According to DFT-r2SCAN, Ru2Co2PtSi10 (R3m, No. 160) has a formation energy from the elements of -0.37 eV atom⁻¹.

According to DFT (LDA), trimagnesium diantimonide (Pn-3m, No. 224) has a formation energy from the elements of -0.18 eV atom⁻¹. When Mg3Sb2 (P-3m1) is measured, the formation enthalpy is -68 kcal/mol.

According to DFT-PBEsol, Hg5Zn3S4Se4 (Cm, No. 8) has a formation energy from the elements of -0.35 eV atom⁻¹.

According to DFT-PBE, cubic BaPtAs (remark: doubtful: it includes the strain energy of another functional's geometry) has a formation energy from the elements of -0.98 eV atom⁻¹.

According to RPBE, Ag3IBr2 (P-3m1) has a formation energy from the elements of -0.37 eV atom⁻¹.

At the r2SCAN+rVV10 level, Ta2Nb2MoWN6 (P-6, No. 174) (remark: doubtful: it includes the strain energy of another functional's geometry) shows a formation energy from the elements of -1.02 eV atom⁻¹.

According to DFT-r2SCAN, Li3Ag3Cl5Br (P3m1, No. 156) (remark: doubtful: it includes the strain energy of another functional's geometry) has a formation energy from the elements of -1.31 eV atom⁻¹.

At the PET-OMat-S (machine-learned potential) level, PbSi5 (C2/m, No. 12) shows a formation energy from the elements of 0.20 eV atom⁻¹.

According to DFT-PBE, Zr4AlN3 (P6_3/mmc, No. 194) has a formation energy from the elements of -1.43 eV atom⁻¹.

At the AM05 level, InAlO3 (Imma, No. 74) (remark: doubtful: it includes the strain energy of another functional's geometry) shows a formation energy from the elements of -2.24 eV atom⁻¹.

At the PBE+U level, CrSeO3F (P21/c) shows a formation energy from the elements of -1.97 eV atom⁻¹.

According to DFT-PBE, Ag2CuSn (Pmm2) has a formation energy from the elements of 0.04 eV atom⁻¹.

According to PET-MAD-S 1.6 (machine-learned potential), Sc3YAlN5 (R3m, No. 160) has a formation energy from the elements of -1.93 eV atom⁻¹.

According to DFT-PBE, Sr2HfTiO6 (Amm2, No. 38) has a formation energy from the elements of -3.27 eV atom⁻¹.

At the DFT-PBE level, Ga2NP (P3m1, No. 156) shows a formation energy from the elements of -0.19 eV atom⁻¹.

At the MACE-MPA-0 (machine-learned potential) level, Ni3Fe (C2/m) shows a formation energy from the elements of -0.03 eV atom⁻¹.

According to RPBE, an atomically thin sheet of Re2VS4Se2 has a formation energy from the elements of -0.52 eV atom⁻¹.

At the DFT-PBE level, VFeB8 (P2/m) (remark: doubtful: it includes the strain energy of another functional's geometry) shows a formation energy from the elements of -0.25 eV atom⁻¹.

According to SevenNet-0 (machine-learned potential), ZrVN2 (Pmmm, No. 47) has a formation energy from the elements of -1.24 eV atom⁻¹.

At the MACE-MPA-0 (machine-learned potential) level, ZrSi2O6 (C2/c) shows a formation energy from the elements of -3.14 eV atom⁻¹.

At the DFT (LDA) level, an atomically thin sheet of ScSbSe2Te shows a formation energy from the elements of -0.79 eV atom⁻¹.

According to PET-OMAD-S (machine-learned potential), GeHfCSn (R3m, No. 160) (remark: doubtful: it includes the strain energy of another functional's geometry) has a formation energy from the elements of 0.21 eV atom⁻¹.

At the DFT-PBE level, GePb3C6 (Cm) shows a formation energy from the elements of 0.90 eV atom⁻¹.

At the DFT-PBEsol level, LiInCo4Se8 (F-43m, No. 216) shows a formation energy from the elements of -0.44 eV atom⁻¹.

At the DFT-PBE level, ZrPtGe (F-43m, No. 216) shows a formation energy from the elements of -0.98 eV atom⁻¹.

At the DFT (LDA) level, ScBN2 (C2/m, No. 12) shows a formation energy from the elements of -1.09 eV atom⁻¹.

According to DFT (LDA), YGaN2 (P3m1) (remark: doubtful: it includes the strain energy of another functional's geometry) has a formation energy from the elements of -1.08 eV atom⁻¹.

According to LAK, HfW3O8 (C2/m) (remark: doubtful: it includes the strain energy of another functional's geometry) has a formation energy from the elements of -2.36 eV atom⁻¹.

At the PET-OMAD-S+D3(BJ) (machine-learned potential) level, SnGeSiN4 (Pm) shows a formation energy from the elements of -0.36 eV atom⁻¹.

According to rev-vdW-DF2, WMoS3Te (P3m1) has a formation energy from the elements of -0.75 eV atom⁻¹.

At the DFT-PBEsol level, YSc2AlN4 (P2/m, No. 10) shows a formation energy from the elements of -1.68 eV atom⁻¹.

At the DFT-PBE level, In4As3Sb (Cm) (remark: doubtful: it includes the strain energy of another functional's geometry) shows a formation energy from the elements of -0.17 eV atom⁻¹.